Q: What does harmonic transition-state theory on RPBE//rev-vdW-DF2 give for the reaction BHN(C(CH3)(NCH3))(CH3)* → Me-amd* + BH* on Ru(0001) (Me-amd: N,N'-dimethylacetamidinate)?
A: The base-10 logarithm of the forward reaction rate constant in s⁻¹ at 200 °C is 5.5, the base-10 logarithm of the forward reaction rate constant in s⁻¹ at 300 °C is 7.1, the base-10 logarithm of the forward reaction rate constant in s⁻¹ at 400 °C is 8.2 and the log₁₀(k_−1/s⁻¹), reverse step, per site with θ = 1 for each reacting adsorbate, T = 300 °C is 8.9.

Q: What does r2SCAN on r2SCAN+rVV10 geometries give for a surface Ti atom (bonded to 8 Si, and to F of the adsorbate; 0.1 Å above the adsorbate-free surface's top heavy atom) beside intact adsorbed SiF4 on bare C54-TiSi2(001) (coverage 0.64 per nm²) (remark: the thin slab distorts; the surface is metastable, as it has a lower form; a bond of the surface opens)?
A: The net Bader charge of the titanium atom in the ground state is 1.37 e and the final-state partial charge on Ti from Bader analysis, including the charge of the core hole is 0.98 e.

Q: What does r2SCAN+rVV10 give for one NO molecule in hydrogenated amorphous silicon nitride (SiN:H) with 20% H (modelled as Si44N62H26) (at one cell's bottleneck, centred 1.28 Å from the nearest atom of the undisturbed glass, closest contact O to H 2.04 Å) (remark: not checked against measurements; the glass is a bond-switching model; the search can miss sites where the gas takes an electron or reacts; for the intact gas, which may also react with the glass; the gas reacts beyond the saddle)?
A: The activation energy of permeability (peak of the lowest-barrier path across the glass, gas-phase reference) is 2.57 eV, the migration energy E_m (deepest site to the peak of the lowest-barrier path across the glass) is 3.03 eV and the ZPE correction to the activation energy of permeation is 0.06 eV.

Q: What does ωB97X-D3(BJ) give for the TS of the protolysis MoF₆(g) + HI(g) → MoF₅I(g) + HF(g) (reaction path with spin multiplicity 1)?
A: The interatomic distance R(Mo-F) of the cleaving bond is 2.03 Å, the Mayer bond index of the breaking Mo···F bond is 0.59, the interatomic distance R(H-I) of the cleaving bond is 1.75 Å, the Mayer bond index of the breaking H···I bond is 0.67, the length of the forming Mo–I bond is 3.01 Å and the Mayer bond order between the bond-forming Mo and I atoms is 0.76.

Q: What does harmonic transition-state theory on optB88-vdW//rev-vdW-DF2 give for protonation of adsorbed acac by N₂H₄* to form Hacac* and NH₂NH* on Rh(111) (Hacac: acetylacetone (enol), acac: acetylacetonate) (remark: the same calculation in rev-vdW-DF2 missed its lab check on barriers; a lower minimum lies just before the saddle)?
A: The common logarithm of the rate constant of the forward reaction in s⁻¹ per site, at 200 °C and unit coverages is 10.2, the common logarithm of the rate constant of the forward reaction in s⁻¹ per site, at 300 °C and unit coverages is 10.5 and the common logarithm of the rate constant of the forward reaction in s⁻¹ per site, at 400 °C and unit coverages is 10.7.

Q: What does r2SCAN+rVV10 give for Nb in place of Ti at the 180° domain wall on (100) in tetragonal PbTiO3 (with a and b clamped to SrTiO3, charge +1, defect at (0.5, 0.5, 0.5) of the non-polar parent's cell, one defect per 65 Å² of wall, wall moving held flat) (remark: not checked against measurements)?
A: The total barrier to moving the same area of domain wall with no defect present is 0.317 eV.

Q: What does r2SCAN+rVV10 give for a single Rh adatom on clean InAs(110)?
A: The nearest As neighbor distance in the transition-state geometry of the most favorable hop is 2.38 Å, the elevation above the unadsorbed surface's outermost atom at the activated state of the easiest hop is -0.49 Å, the Bader charge at the saddle point of the lowest-barrier hop is -0.29 e and the absolute Hirshfeld spin moment of the adatom at the saddle point of the easiest hop is 0.62 μ_B.

Q: What does r2SCAN + defect scattering theory give for Ag on Cu's site in CuAl2 (I4/mcm) (remark: not checked against measurements)?
A: The Δρ_0,avg/c in the dilute limit is 0.623 μΩ cm per at.%, the a-axis residual resistivity per atomic percent in the dilute limit is 0.625 μΩ cm per at.% and the c-axis residual resistivity per atomic percent in the dilute limit is 0.619 μΩ cm per at.%.

Q: What does ωB97M-V//r2SCAN+rVV10 give for tetrakis(dimethylamido)hafnium adsorbed on a full inhibitor layer of pivalic acid (bound by tBuCOOH + NH2* → C5H9O2* + NH3; 3.4 per nm²) on amorphous Si3N4 with 4.3 NH2 and 4.3 NH per nm² (1.16 nm² cell) (remark: not checked against measurements; one patch of a glass that a learned potential made; the slab has a lower form)?
A: The non-dissociative adsorption energy (negative if bound) is -0.76 eV.

Q: What does HSE06 on r2SCAN geometries give for a Zn atom (neighbours O at 1.85, 1.88 and 1.92 Å; nearest metal Zn at 2.89 Å; 4.51 Å from the defect) at an O vacancy (charge +1; the missing O was bonded to 2 Ga and 1 Zn; nearest metals Ga at 1.7 Å, Ga at 1.7 Å, Zn at 2.0 Å, Zn at 3.1 Å and Zn at 3.5 Å) in amorphous indium gallium zinc oxide with an atomic ratio of In:Ga:Zn = 1:3:6 (remark: not checked against measurements; a learned potential made the glass; the isotropic part lacks core polarization; this form is never the stable one in HSE06)?
A: The isotropic value of the ⁶⁷Zn hyperfine A tensor is 14.9 MHz, the ⁶⁷Zn hyperfine tensor eigenvalue closest to zero is 14.3 MHz, the intermediate-magnitude principal value of the ⁶⁷Zn hyperfine tensor is 14.5 MHz and the zinc-67 principal hyperfine parameter A of largest magnitude is 16.1 MHz.

Task: estimate the ωB97M-V//r2SCAN+rVV10 result for tetrakis(dimethylamido)hafnium adsorbed on a full inhibitor layer of acetylacetone (enol) (bound by Hacac + OH* → C5H7O2* + H2O; 3.6 per nm²) on non-crystalline Al₂O₃ with 7.2 surface OH groups per square nanometer (1.11 nm² supercell) (remark: not checked against measurements; includes a rearrangement of the surface; one patch of a glass that a learned potential made; the slab has a lower form).
Answer: non-dissociative adsorption energy (negative if bound) -0.86 eV

Q: What does transition-state theory on rev-vdW-DF2//r2SCAN+rVV10 give for the reaction RuCp2 → C10H9Ru* + H* (by C-H scission, with the H going to the surface's N; RuCp2 = bis(cyclopentadienyl)ruthenium) at a full inhibitor layer of butanal (bound by butanal → C4H7O* + ½ H2; 5.6 per nm²) on bare (100) face of TiN (lateral cell area 1.78 nm², under 10 Pa of gas) (remark: not checked against measurements; a spectator ligand has slipped on or left its metal; an unconfirmed saddle; the inhibitors move aside, over an unknown barrier; with estimated vibrations)?
A: The log10 of the back-reaction rate constant in s⁻¹ at 250 °C is 12.3.

Q: What does DFT (r2SCAN) give for an interstitial carbon atom in CuAu-ordered GaAlAs₂ (P4̄m2) (alloy with ordered site occupancies) (remark: the spin is unsure; a lower state may be missing)?
A: The μ_C in the PAW sphere at defect charge state q = -1 is 0.08 μ_B.

Q: What does hybrid DFT (HSE06) give for a substitutional chlorine impurity at the oxygen site in zircon-type ZrSiO₄ (atoms exchanged with reservoirs of the pure elements) (remark: not checked against measurements)?
A: The ΔH_f (E_F = E_VBM + E_g/2) is 4.48 eV, the thermodynamically stable charge state at E_F = E_VBM + E_g/2 is 1 e, the formation energy (charge +1, Fermi level at VBM) is 1.26 eV and the formation energy (charge -1, Fermi level at VBM) is 11.33 eV.

Q: What does r2SCAN+rVV10 give for a surface O atom (bonded to Si, and to Si of the adsorbate; level with the adsorbate-free surface's top heavy atom) beside the adsorbed product of the step O-SiMe2(NMe2)* + H → O-SiMe2(NMeCH2)* + H2 (earlier: SiMe2(NMe2)2 binds at O-H and loses NMe2 as HNMe2) on α-cristobalite SiO₂(101) slab with single (Q3) silanols at a coverage of 4.9 nm⁻² (adsorbed at a surface density of 0.61 × 10¹⁴ per cm²) (remark: the product may have lower forms)?
A: The bonded O–Si distance is 1.61 Å and the bond length between surface O and adsorbate Si is 1.64 Å.

Task: estimate the ωB97M-V/SMD//B3LYP-D4 result for intermediate 1 for Si-N scission in Si(NH₂)₂F-NHSiH₃ (Si3N4 cluster model) by aqueous OH⁻ (2 further explicit waters, etchant at 1 mol/L, associative path; at this point: adduct).
Answer: Wiberg bond order (WBO) of the silicon–nitrogen bond to the leaving group 0.72, IAO net charge q(Si) of the central atom 1.79 e, IAO-derived partial atomic charge on the N being displaced -1.19 e and Si–O Wiberg index for the newly created bond 0.56

Task: estimate the rev-vdW-DF2 result for the dissociation of adsorbed Al(N(CH₃)₂)(acac) into adsorbed Al(N(CH₃)₂) and adsorbed acac on the Al/Rh-terminated RhAl(110) surface (acac: acetylacetonate) (remark: this method missed its lab check; DFT didn't follow the whole path).
Answer: activation barrier relative to the adsorbed reactant 1.55 eV

Task: estimate the PBE0-D3(BJ) result for gaseous TaCl5(PH3).
Answer: r_min(Ta–Cl), centre to ligand 2.269 Å, longest center-to-ligand Ta-Cl distance 2.335 Å, R(Ta-P), central atom-ligand 2.703 Å, IAO net atomic charge on the central tantalum atom 1.22 e and q(Ta) of the central atom from Bader analysis 2.60 e

Task: estimate the transition-state theory on HSE06-D3(BJ)//r2SCAN+rVV10 result for the reaction SiH3Cl(g) → SiH2Cl* + H* (dissociative adsorption) at the two atoms of one dimer (bare Si and bare Si) on clean Si(001) 2×1 (2.36 nm² surface cell) (remark: r2SCAN+rVV10 missed its lab check on barriers).
Answer: log10 of the rate in s⁻¹ per unoccupied site for gas-phase reactant at 1 Torr crossing the barrier at 400 °C 4.5, log10 of the rate in s⁻¹ per unoccupied site for gas-phase reactant at 1 Torr crossing the barrier at 600 °C 3.9, log10 of the rate in s⁻¹ per unoccupied site for gas-phase reactant at 1 Torr crossing the barrier at 800 °C 3.6, log10 of the rate in s⁻¹ per unoccupied site for gas-phase reactant at 1 Torr crossing the barrier at 1000 °C 3.4, common logarithm of the rate constant in s⁻¹ for the adsorbed reactant to cross the barrier at 400 °C 11.2 and common logarithm of the rate constant in s⁻¹ for the adsorbed reactant to cross the barrier at 600 °C 11.4

Q: What does RPBE on r2SCAN+rVV10 geometries give for ferroelectric orthorhombic (Pca2_1) Hf₀.₅Zr₀.₅O₂(111) sandwiched between short-circuited V(111) electrodes (monodomain ferroelectric 6 cation layers thick, bcc V strained to be commensurate with it, ordered cation sublattice, sharp interfaces, zero of polarization at cubic fluorite) (remark: the same calculation in HSE06 missed its lab check; an electrode reconstructed)?
A: The electron SBH at the interface on the tail side of the polarization vector is 0.85 eV, the φ_Bn at the interface where P points from the film into the electrode is 1.03 eV, the hole injection barrier at the electrode from which the polarization points away is 3.27 eV and the depth of the valence-band maximum below the electrode Fermi level (P toward the interface) is 3.09 eV.

Task: estimate the RPBE on rescaled r2SCAN geometries result for an interstitial oxygen atom in WC (P6̄m2) (P_H₂O = P_H₂ = 1 bar, solid solution only, compounds not considered) (remark: not checked against measurements).
Answer: log₁₀ solubility of O (O/host atomic ratio) at 100 °C -66.6, log₁₀ solubility of O (O/host atomic ratio) at 400 °C -38.2 and log₁₀ solubility of O (O/host atomic ratio) at 800 °C -24.9

Q: What does DFT (r2SCAN) give for an In atom (neighbours O at 2.15, 2.16, 2.22, 2.33, 2.38 and 2.63 Å; H at 1.82 Å; nearest metal Ga at 3.12 Å; 1.82 Å from the defect) at an O vacancy holding one H (charge +1; as H on metal; the missing O was bonded to 2 In and 1 Ga; nearest metals In at 2.0 Å, In at 2.1 Å, Ga at 2.8 Å, In at 3.1 Å and Ga at 3.2 Å) in amorphous In-Ga oxide (In:Ga = 2:1) (remark: such values missed their lab check, which had only other elements; a learned potential made the glass; includes a lasting rearrangement of the glass)?
A: The ¹¹⁵In nuclear quadrupole coupling constant (C_Q) is -253 MHz and the asymmetry parameter η of the electric field gradient tensor is 0.68.

Task: estimate the LAK on r2SCAN geometries result for an In atom (neighbours O at 2.06, 2.07, 2.17, 2.21 and 2.49 Å; nearest metal Zn at 3.09 Å; 2.6 Å from the defect) at an O vacancy (charge +1; the missing O was bonded to 2 In, 1 Ga and 1 Zn; nearest metals Ga at 1.5 Å, Zn at 2.0 Å, In at 2.1 Å, In at 2.6 Å and Zn at 3.3 Å) in amorphous InGaZnO4 (cooled at 3 K/ps) (remark: a learned potential made the glass; this form is never the stable one in HSE06).
Answer: s-orbital spin population in the atom's PAW sphere 0.001 electrons, p contribution to the atom's net spin in its projector augmented-wave (PAW) sphere -0.001 electrons and d spin density integrated over the atom's PAW sphere 0.001 electrons

Q: What does PBEsol ΔSCF on r2SCAN+rVV10 geometries give for a C atom (in C5H5Ru; bonded to H, 2 C and Ru; one of 5 alike) of the adsorbed product of the step O-H* + RuCp2 → O-Ru(C5H5)* + CpH on OH-terminated m-HfO₂(1̄11) (terminal OH: 2.3 nm⁻², bridging OH: 2.3 nm⁻²) (adsorbed at a surface density of 0.76 × 10¹⁴ per cm²) (remark: its lab check passed, but had no case like this; the product may have lower forms)?
A: The carbon 1s ionisation energy referred to the adsorbate-free surface's vacuum level after calibration against a single measured line is 290.06 eV.